Computed values

## titanium disilicide (space group Fddd, no. 70), interstitial Cl (Cl_{i}) diffusion, at rest Cl takes a site of Si and pushes that atom out, with a the shortest axis and c the longest
PBEsol on rescaled r2SCAN geometries results
remark: not checked against measurements; by separate channels that join only at a higher energy
migration barrier for diffusion within the (010) plane (without zero-point energy): 0.99 eV
migration barrier for diffusion within the (010) plane (with zero-point energy from r2SCAN): 0.99 eV

## non-crystalline Ga2O3, O atom (bonded to 3 Ga at 1.85 to 2.00 Å), quenched sample no. 2, free of defects
DFT-r2SCAN results
remark: such values missed their lab check; a learned potential made the glass
quadrupole coupling C_Q of ¹⁷O: 4.77 MHz
field-gradient asymmetry η: 0.26

## atomic N on the bare (001) surface of monoclinic HfO2, θ = 0.95 nm⁻²
RPBE-D3//r2SCAN+rVV10 results
remark: not checked against measurements; the surface is metastable, as it has a lower form; a bond of the surface opens
adsorption energy (negative if bound): -2.47 eV
adsorption energy (against half a free N2 molecule): 2.59 eV

## freestanding (001)-oriented film of θ-phase Al2O3 (C2/m, 8 cation layers thick), pristine surface, indexed using lattice parameters 11.8, 2.9 and 5.6 Å
r2SCAN+rVV10 results
remark: not checked against measurements
surface stress along the cell's 2.90 Å edge (positive if tensile): -1.38 N/m
surface stress perpendicular to the cell's 2.90 Å edge (positive if tensile): 3.32 N/m
magnitude of the shear surface stress along the cell's 2.90 Å edge: 0.00 N/m

## scandium trialuminide (space group Pm-3m, no. 221), S interstitial, minimum-energy S site, 5 Al in the coordination shell, with Al dislodged from host lattice sites
DFT-r2SCAN results
shortest S-Al distance: 2.21 Å
distance of S from the nearest ideal Al site (a vacated one): 0.91 Å

## alpha-quartz silica (space group P3221, no. 154), P-on-Si substitution, charge 0, spin 1/2, about C2 symmetry, nucleus: Si with 4 O at 1.60 to 1.62 Å, 4.5 Å from the atom with the most spin, mean of 2 alike
r2SCAN on HSE06 geometries results
remark: this charge is never the stable one; the isotropic part lacks core polarization
isotropic ²⁹Si hyperfine coupling a: 0.65 MHz
axial ²⁹Si hyperfine coupling b (A∥ = a + 2b): -0.18 MHz

## Yb-doped m-ZrO2 (P21/c), 18.8 cat% Yb, with 4.69% compensating O vacancies, relaxed lattice parameters and positions (zero stress), one Zr26Yb6O61 SQS, no configurational averaging
DFT (LDA) results
remark: not checked against measurements; the monoclinic phase is strongly distorted
shortest edge of the pseudocubic cell: 5.143 Å
middle edge of the pseudocubic cell: 5.145 Å
longest edge of the pseudocubic cell: 5.268 Å

## loss of one O atom from adsorbed CCO to the Ir(111) surface, leaving C2* and O*
rev-vdW-DF2 results
remark: not checked against measurements
reaction energy (each species adsorbed separately): 1.43 eV

## amorphous InGaZnO4 (cooled at 3 K/ps), O atom (bonded to 2 In and 2 Ga; 2.11 Å from the defect) at an O vacancy holding two H (charge 0; as two H on metals; the missing O was bonded to 3 Ga; nearest metals Ga at 1.6 Å, Ga at 2.1 Å, Ga at 2.8 Å, Ga at 2.9 Å and Zn at 3.3 Å)
DFT-r2SCAN results
remark: such values missed their lab check; a learned potential made the glass; includes a lasting rearrangement of the glass
quadrupole coupling C_Q of ¹⁷O: -2.18 MHz
field-gradient asymmetry η: 0.34

## the gas-phase ion-pair formation e⁻ + PhNO2 → Ph⁺ + NO2⁻ + e⁻, parent molecule: nitrobenzene
CCSD(T)//ωB97X-D3(BJ) results
remark: not checked against measurements
thermochemical threshold energy at 0 K: 9.12 eV

## single O atom inserted into amorphous Ir45Ta55, in one cell, at the highest saddle of the easiest endless path, with nearby atoms Ta 1.98, Ir 2.00, Ta 2.07, Ta 2.41 Å away, without zero-point energy
PBEsol on rescaled r2SCAN geometries results
remark: not checked against measurements; for H in metallic glasses such barriers are mostly above the measured ones; a learned potential made the glass
activation energy of permeation (per atom, from triplet O2 gas): -1.63 eV
activation energy of diffusion: 1.58 eV

## Pca2₁ HfO2 with Zr on 50% of cation sites, the dopants filling neighbouring cation planes one after another along b, Hf16Zr16O64 supercell, cell shape and volume relaxed to zero stress
DFT (LDA) results
remark: not checked against measurements
Hill bulk modulus: 232 GPa
Hill shear modulus: 115 GPa

## an isolated pair of neutral W and Pt atoms, lowest electronic state found, relative to the separate atoms
scalar-relativistic Hartree-Fock results
remark: not checked against measurements; lacks spin-orbit coupling, which matters here
interaction energy (1.8 Å apart): 6.596 eV
interaction energy (2 Å apart): 2.235 eV
interaction energy (2.2 Å apart): 0.546 eV

## atomic O on the ferromagnetic Co(0001) surface, O areal density 2.1 nm⁻², minimum-energy site
rev-vdW-DF2 results
remark: this method missed its lab check on pure metals
adsorption energy (O taken from gaseous H2O minus H2, negative if exothermic): -0.37 eV

## the gas-phase protolysis WCl6 + (CH3)2NNH2 → W(CH3N(CH3)NH)Cl5 + HCl
ωB97X-D3(BJ) results
reaction entropy at 298 K and 1 bar: -21.2 J/(mol K)
zero-point contribution to the reaction enthalpy: -10.2 kJ/mol

## neutral Ag atom interacting with a neutral Re atom in vacuum, lowest electronic state found, head-on collision, vs. center-of-mass energy
scalar-relativistic ωB97M-V results
remark: not checked against measurements
distance of closest approach (at 300 eV): 0.967 Å
distance of closest approach (at 1000 eV): 0.733 Å
distance of closest approach (at 3000 eV): 0.540 Å

## copper (space group Fm-3m, no. 225), free-standing (100) nanofilm (thickness 1.07 nm), slab of 6 atomic layers, ordered O adlayer (7.8 atoms/nm²) on the top surface
RPBE on rescaled r2SCAN geometries results
density of states at the Fermi level (per atom of the conductor): 0.334 states/(eV atom)

## gallium nitride, N vacancy complexed with a P-on-N substitution, charge 0, spin 1/2, about Cs symmetry, nucleus: Ga with 4 N at 1.93 to 1.94 Å, 6.19 Å from the atom with the most spin
PBEsol on HSE06 geometries results
quadrupole coupling eQVzz/h of ⁶⁹Ga: 3.40 MHz
net spin on the atom (in its Voronoi cell): 0.011 electrons

## 3R-molybdenum disulfide, Sn-on-Mo substitution
r2SCAN+rVV10 with HSE06 band edges results
zero phonon line (hole capture at charge -2): 0.92 eV
relaxation energy (hole capture at charge -2): 0.03 eV
emission width at 300 K (hole capture at charge -2): 0.09 eV

## Si(001)-(2×1) surface covered with adsorbed hydrogen, band of the symmetric B-H stretch of BH2 bonded to two Ge (one mode per cell) at the reacting site after the step BH3(g) + H* → BH2* + H2(g) (at a surface Ge atom next to Ge), in-plane cell area of 2.4 nm²
DFT-PBEsol results
remark: not checked against measurements; the product may have lower forms; rough, from few k-points
infrared intensity (per cell, summed over both in-plane directions): 2.7 km/mol

## an O vacancy in amorphous In-Ga oxide (In:Ga = 2:1), mean over 5 sites with 4 In around the O site, Fermi level at the conduction band minimum, against ½O2
DFT-HSE06 results
remark: a learned potential made the glass; not checked against measurements
formation energy (charge +2): 2.85 eV

## reaction Ti(N(CH3)2)2(NH3)Cl2* → Ti(N(CH3)2)2Cl2* + NH3* on N/Ti-terminated TiN(100)
RPBE//rev-vdW-DF2 results
activation barrier from the adsorbed reactant: 0.98 eV

## BN (space group F-43m), Ta on B's site, neutral, 2 unpaired electrons, 1e20 defects/cm³
r2SCAN + T-matrix and Boltzmann transport results
remark: this method missed its lab check; leaves out scattering by the defect's spin or reorientation
mean phonon-defect scattering rate (3 THz): 1800 ns⁻¹
mean phonon-defect scattering rate (4 THz): 38 ns⁻¹
mean phonon-defect scattering rate (6 THz): 27 ns⁻¹
mean phonon-defect scattering rate (8 THz): 42 ns⁻¹
mean phonon-defect scattering rate (12 THz): 100 ns⁻¹
mean phonon-defect scattering rate (16 THz): 130 ns⁻¹

## AlN(0001), with NH2 on three in four of the top Al atoms and NH3 on the rest, carrying the product of Ru(tmm)(CO)3 → Ru(tmm)(CO)2* + CO, H2 adsorbed, A = 1.00 nm² per cell
transition-state theory on r2SCAN+rVV10 results
remark: not checked against measurements; the polar slab has an unscreened field; the precursor's own reaction is doubtful
log10 of the prefactor of molecular desorption in s⁻¹ (250 °C): 12.2
log10 of the rate constant of molecular desorption in s⁻¹ (150 °C): 12.4
log10 of the rate constant of molecular desorption in s⁻¹ (250 °C): 12.4
log10 of the rate constant of molecular desorption in s⁻¹ (350 °C): 12.3
log10 of the rate constant of molecular desorption in s⁻¹ (450 °C): 12.3

## gas-phase reaction Si(nPr)Cl3 + NH3 → SiCl3(NH2) + C3H8
ωB97M(2)//PBE0-D3(BJ) results
reaction enthalpy at 298 K: -50.9 kJ/mol

## the gas-phase reaction GaMe2(OEt) → GaHMe2 + MeCHO
ωB97M(2)//PBE0-D3(BJ) results
remark: not checked against measurements; the saddle lies below the separated products
activation enthalpy at 298 K (one step): 131.7 kJ/mol

## SiClI3 on the Si-terminated (111) surface of CoSi2
rev-vdW-DF2 results
remark: this method missed its lab check on binding energies
harmonic free energy of adsorption at 10 Pa (200 °C): 0.67 eV
harmonic free energy of adsorption at 10 Pa (300 °C): 0.94 eV
harmonic free energy of adsorption at 10 Pa (400 °C): 1.21 eV

## a-In–Ga–Zn–O with cation ratio In:Ga:Zn = 2:1:1, Ga atom (with a share of the trapped electrons; neighbours O at 1.85, 1.87 and 1.90 Å; nearest metal In at 2.80 Å; 1.52 Å from the defect) at an O vacancy holding one H (charge -1; as H on metal; the missing O was bonded to 2 In and 1 Ga; nearest metals Ga at 1.5 Å, In at 1.7 Å, In at 2.3 Å, Ga at 3.8 Å and In at 3.9 Å)
HSE06 on r2SCAN geometries results
remark: such values missed their lab check; a learned potential made the glass; metals trap two of the electrons, and in HSE06 such forms are almost never as stable as charge +1
quadrupole coupling C_Q of ⁷¹Ga: -8.8 MHz
field-gradient asymmetry η: 0.76

## interface between SiO2 and Si(001) in model 2, Si dangling bond (backed by three Si, a centre of the Pb family) near the interface, 1.2 Å into the Si from interface 2, total charge 0, reaction: Si-H + H′2 → Si-H′ + HH′
DFT-r2SCAN results
remark: one path at one site in one model; the same calculation in HSE06 missed its lab check
reverse barrier: 2.50 eV

## pristine W(110), reaction Hf(NMe2)4 → C8H23HfN4* + H* (by C-H scission; Hf(NMe2)4 = tetrakis(dimethylamido)hafnium) at a full inhibitor layer of p-toluidine (bound by toluidine → C7H8N* + ½ H2; 2.0 per nm²), lateral cell area 1.48 nm², under 10 Pa of gas
transition-state theory on rev-vdW-DF2//r2SCAN+rVV10 results
remark: not checked against measurements; an unconfirmed saddle; assumes that the H is carried off; the inhibitors move aside, over an unknown barrier; with estimated vibrations
log10 of the net rate per site in s⁻¹, ignoring competing reactions (150 °C): -16.7
log10 of the net rate per site in s⁻¹, ignoring competing reactions (250 °C): -14.8
log10 of the net rate per site in s⁻¹, ignoring competing reactions (350 °C): -13.5

## (112)[1-10] symmetric tilt grain boundary in C11b WSi2
DFT-r2SCAN results
shortest Si-Si distance: 2.24 Å
shortest Si-W distance: 2.46 Å
shortest W-W distance: 3.16 Å

## silicon-rich amorphous SiN:H containing 13 at.% hydrogen (modeled as Si52N56H16), reaction Si-N + H2O → Si-OH + H-N of one molecule with one Si-N bond, N bound to 3 Si is displaced from Si with 1 H and 3 N ligands, at a single representative 1.75 Å bond forming Si–N–Si angles of 108° and 125°
transition-state theory on r2SCAN+rVV10 results
remark: not checked against measurements; the glass is a bond-switching model; other bonds change too; may be several orders of magnitude too high; the attacked bond doesn't fully break; no tunnelling or back reaction
log10 of the rate constant in s⁻¹ (once the molecule is beside the bond, 25 °C): -16.9
log10 of the rate per bond in s⁻¹ (in equilibrium with the gas at 1 bar, 25 °C): -17.0